First-principles data

r2SCAN, Reuss's bound at 300 K gives ScSnSbO6 (space group Cmmm) a bulk modulus (Reuss bound) at 300 K calculated with r²SCAN of 183.2 GPa. r2SCAN+D4 gives the (111) surface plane of monoclinic AsTeSe4 (space group C2/m) an E_surf of 0.23 J m-2.